First-principles data

PBEsol gives monoclinic RuPtO4 (P21/c, #14) a bulk modulus of 267 GPa.

r²SCAN gives a neutral Si-site vacancy in tetragonal LuPd2Si2 (I4/mmm, #139) (25-atom cell) a mean outward shift of the defect site's first shell of neighbours of -0.064 Å and a largest shift of a host atom of 0.173 Å.

PBEsol+DMFT predicts that orthorhombic Co4Ni (Immm, #71) has a largest lasting moment of a d shell in the paramagnet of 0.811 μB, a largest instantaneous moment of a d shell of 1.620 μB and a mass enhancement of the quasiparticles of 2.201.

r²SCAN predicts that the (010) face of monoclinic In2Au2Sn (P21/m, #11) (4.7 Å film) has a mean distance to the nearest neighbour of 2.785 Å, a distance between the film's outermost nuclei of 2.913 Å and a shortest distance between two atoms of 2.755 Å.

HSE06 gives orthorhombic Nb3B4 (Immm, #71) a density of states within about 0.2 eV of the Fermi level of 0.253 states/eV per atom.

SevenNet-0 (machine-learned potential) predicts that the (110) face of cubic LiBa2RuO6 (Fm-3m, #225) (11.3 Å film) has a surface energy of 0.5 J/m2.

HSE06 gives rhombohedral PbHfO3 (R-3c, #167) a formation energy of -2.7 eV/atom.

HSE12s predicts that the (100) face of tetragonal LaRu2Ge2 (I4/mmm, #139) (8.5 Å film) (remark: doubtful: it includes the strain energy of another functional's geometry) has a surface energy of 2.0 J/m2.

r²SCAN predicts that Hg replacing Al (site 1 of 3) in orthorhombic Y2Au3Al4Sn (C222, #21) (1 in 12) has a substitution energy of 1.4 eV.

r2SCAN+rVV10 predicts that Pb replacing Ga in rhombohedral InMn2GaO6 (R3, #146) (1 in 4) (remark: doubtful: the cell isn't fully relaxed) has a net spin moment of the cell of 31 μB and a largest spin moment on one atom of 3.774 μB.

MACE-MPA-0 (machine-learned potential) predicts that the (010) face of orthorhombic TiCoAl4 (Amm2, #38) (5.9 Å film) has a surface energy of 1.5 J/m2.

HSE06 predicts that a neutral Zr-site vacancy (site 1 of 4) in monoclinic Zr7C3N4 (C2/m, #12) (42-atom cell) has a density of states within about 0.4 eV of the Fermi level of 0.205 states/eV per atom.

HSEsol predicts that triclinic Mg3Cd3S2Te4 (P1, #1) has a computed widest gap near the Fermi level of 1.906 eV and a computed gap between filled and empty levels of 1.906 eV.

HSE06 predicts that rhombohedral Sr2CuO2Cl (R-3m, #166) has a computed widest gap near the Fermi level of 4.087 eV and a computed gap between filled and empty levels of 4.087 eV.

OFR2 gives tetragonal YCoAl5 (P4/mmm, #123) a density of states within about 0.4 eV of the Fermi level of 0.305 states/eV per atom.

r²SCAN gives the (001) face of orthorhombic Ta3Al (Cmcm, #63) (7.0 Å film) a density of states within about 0.2 eV of the Fermi level of 0.798 states/eV per atom.

r²SCAN gives Ge replacing Pt in hexagonal Pt2Sn3 (P63/mmc, #194) (6.25% Ge) a density of states within about 0.4 eV of the Fermi level of 0.311 states/eV per atom.

r2SCAN+SOC predicts that Ba2TmCu3O6 (P4/mmm) has a density of states within about 0.4 eV of the Fermi level of 0.545 states/eV per atom, a largest spin moment on one atom of 1.747 μB and a largest orbital moment on one atom, in size of 1.241 μB.

r2SCAN+SOC predicts that the (110) face of monoclinic TaW2Mo8 (C2/m, #12) (8.3 Å film) has a work function of 4.1 eV.

r2SCAN+rVV10 predicts that triclinic Zn3CoTe4O12 (P-1, #2) has a computed band gap of 1.7 eV.

vdW-DF-cx predicts that tetragonal YTaO4 (I41md, #109) has a mean electron effective mass of 0.97 m_e.

PET-MAD-S 1.6 (machine-learned potential) predicts that La2Ru4Al3InB2 (I4mm) has a shear modulus (Hill average) of 74.93 GPa, a Young's modulus (Hill average) of 185.4 GPa, a highest zone-centre vibration of the computed cell of 592.3 cm⁻¹, an energy of mixing from LaRu2Al2B and LaRu2In2B in the P4/mmm structure of -7.994 meV/atom, a Poisson's ratio (Hill average) of 0.237 and a longitudinal speed of sound in a polycrystal of 5.474 km/s.

SG4 predicts that orthorhombic Cu2CdSiO4 (Pmn21, #31) has a volume of 12 Å³/atom.

HISS predicts that a neutral La-site vacancy (next to 4 Pd and 8 Si) in orthorhombic La2PdSi3 (Fmmm, #69) (24-atom cell) has a density of states within about 0.4 eV of the Fermi level of 0.276 states/eV per atom.